First-principles data

RuSi (space group Pm-3m, #221), sheared along [-1-11] on (123), cell otherwise free to relax
functional: DFT (r2SCAN)
true shear stress (at 1.4% shear strain): 1.79 GPa
true shear stress (at 3.5% shear strain): 4.70 GPa
true shear stress (at 7% shear strain): 9.97 GPa
true shear stress (at 10.5% shear strain): 14.7 GPa
true shear stress (at 14% shear strain): 17.5 GPa

second intermediate in the aqueous cleavage of the Si-P bond of Si(OH)3-PH2 (a cluster model of phosphorus-doped silicon) by HF2⁻, 3 further explicit waters, etchant at 1 mol/L, associative path; at this point: with the bond broken and a new group on the center
functional: B3LYP-D4/C-PCM
Si-P distance (bond to the leaving group): 3.975 Å
Si-F distance (new bond): 1.614 Å
angle between the new bond and the bond to the leaving group: 153 degrees

adsorbate-free rutile-type TiO$_2$(110), ordered monolayer of the thiol C10H5F17S (R-SH → RS* + H*, R = 1H,1H,2H,2H-perfluorodecyl, H* on a surface anion), Γ = 3.49 molecules nm⁻², 2/cell
functional: optB88-vdW on rev-vdW-DF2 geometries
remark: not checked against measurements; sensitive to the slab's thickness; protons moved, so the layer isn't quite the equation's product
reaction energy per molecule (from the uncoated surface and the gas, negative if favourable): -2.06 eV

a shorted capacitor of wurtzite Al0.67Sc0.33N (0001) between W(110) electrodes, 8 cation planes thick, ordered alloy with zigzag chains of the rarer cation, bcc W strained to fit the film, abrupt single-domain model, with 2/3 N added for each outermost cation at its top interface, polarized toward the top interface
functional: PBEsol with a finer k-mesh on r2SCAN+rVV10 geometries
remark: not checked against measurements; includes any change in the interface's reconstruction
energy change from the stoichiometric interface (relative to N2 at 0 K, uncorrected): -2.08 eV per N added

CoCp2 adsorbed on bare Ta(110), coverage 0.81 per nm², intact
functional: r2SCAN+rVV10
remark: partly dissociated, with a bond stretched by over 18%; at best metastable, as a reacted form is lower in r2SCAN+rVV10
deformation energy of the surface: 0.54 eV
deformation energy of the adsorbate: 9.97 eV
interaction energy of the deformed adsorbate and surface: -16.20 eV
nonlocal dispersion term of the adsorption energy: -1.12 eV

CuCl(110), reaction Cu(PMe3)* + PMe3(g) → Cu(PMe3)2* at a top Cu atom (originally bonded to 3 Cl), 1.60 nm² cell
functional: RPBE//r2SCAN+rVV10
remark: not checked against measurements; a state may be metastable; the whole slab distorted, so it may not be the real surface
reaction energy of the ligand's uptake: -0.15 eV

wurtzite ZnO, Al–Ag defect pair (Al$_{\mathrm{Zn}}$–Ag$_{\mathrm{Zn}}$), charge +1, spin 1/2, about C1 symmetry, nucleus: Zn with 4 O at 1.96 to 1.98 Å, 3.15 Å from the atom with the most spin
functional: hybrid DFT (HSE06)
remark: the sign means little, as η is near 1
quadrupole coupling eQVzz/h of ⁶⁷Zn: -4.48 MHz
field-gradient asymmetry η: 0.92

Ir(CH2CHCHCH2)Cp adsorbed on Ir(111) precovered with 5.6 NH per nm², 1.61 nm² cell
functional: optB88-vdW//rev-vdW-DF2
remark: the same calculation in rev-vdW-DF2 missed its lab check on clean surfaces; the layer has a lower arrangement that the search missed; the search may have missed a lower arrangement of the layer
formation energy (against Ir(CH2CHCHCH2)Cp(g)): -1.05 eV

MgZnSe2 (space group P-4m2), Ti on Zn's site, an ordered alloy
functional: DD-RSH-CAM
remark: this method missed its lab check
highest stable charge: 2 e
lowest stable charge: 0.00 e

free-standing ZrO$_2$ slab (parent phase: tetragonal P42/nmc, orientation: (101), cation layers: 6), indices referred to a 3.6 × 3.6 × 5.2 Å cell, clean surfaces, 2 Lu substituting for Zr and 1 O vacancy per 45 Å² surface cell, dopants in the top cation layer
functional: PBEsol on r2SCAN+rVV10 geometries
remark: not checked against measurements
solution energy (taking up bixbyite Lu2O3 and giving off monoclinic ZrO2): -0.387 eV per Lu
change on doping in the vacuum-level step (face near the dopants minus far face): -0.33 eV

hexagonal La$_2$O$_3$ (space group P-3m1, #164), vacancy–Ge defect pair (V$_{\mathrm{O}}$–Ge$_{\mathrm{La}}$), charge +1, on the O site with 4 La at 2.37 to 2.45 Å, atom: O with 5 La at 2.41 to 2.77 Å, 3.5 Å from the defect
functional: HSE06 ΔSCF on r2SCAN geometries
remark: such values missed their lab check
core-level O 1s binding-energy shift (relative to the same site in the perfect crystal): -0.16 eV
core-level O 1s binding-energy shift (relative to the mean over O's sites in the perfect crystal): -0.43 eV

amorphous InGaZnO_x (In/Ga/Zn molar ratio 1/1/2), O atom (bonded to 1 In and 2 Ga at 1.88 to 2.16 Å), non-defective cell, melt-quench realization 8
functional: LAK on r2SCAN geometries
remark: such values missed their lab check; a learned potential made the glass
quadrupole coupling C_Q of ¹⁷O: 6.07 MHz

beta-Si$_3$N$_4$, Ti–B defect pair (Ti$_{\mathrm{Si}}$–B$_{\mathrm{Si}}$), charge 0, spin 1/2, about Cs symmetry, nucleus: N with 1 B at 1.63 Å, 1 Si at 1.78 Å and 1 Ti at 1.96 Å, with the most spin
functional: hybrid DFT (HSE06)
isotropic ¹⁴N hyperfine coupling a: 26.6 MHz
axial ¹⁴N hyperfine coupling b (A∥ = a + 2b): 34.8 MHz
quadrupole coupling eQVzz/h of ¹⁴N: 4.19 MHz
field-gradient asymmetry η: 0.57
net spin on the atom (in its Voronoi cell): 0.718 electrons
net s spin on the atom (in its PAW sphere): 0.019 electrons

clean MgO(100) surface, surface Mg atom (bonded to 4 O, and to F of the adsorbate; 0.1 Å below the adsorbate-free surface's top heavy atom) beside reacted hexafluorobutadiene (split into C4F5 (on Mg and O) and F (on Mg)), adsorption density 0.71 nm⁻²
functional: HSE06 ΔSCF on r2SCAN+rVV10 geometries
remark: its lab check passed, but had no case like this; other products may be lower
core-level Mg 2p3/2 binding-energy shift (relative to the substrate's own line): 1.25 eV

gaseous AsMe2(OiPr)⁺, doublet, cation of: isopropoxydimethylarsine
functional: ωB97X-D3(BJ)
Hirshfeld charge on the As atom: 0.57 e
least positive Hirshfeld charge on one methyl ligand: 0.15 e
most positive Hirshfeld charge on one methyl ligand: 0.16 e
Hirshfeld charge on the isopropoxo ligand: 0.11 e
Hirshfeld spin population on the As atom: 0.58
lowest Hirshfeld spin population on one methyl ligand: 0.10

ZrSi$_2$ (space group Cmcm, #63), substitutional Pd on the Zr site (Pd$_{\mathrm{Zr}}$)
functional: RPBE on r2SCAN geometries
remark: not checked against measurements
solution energy (against bulk Pd and bulk Zr): 2.41 eV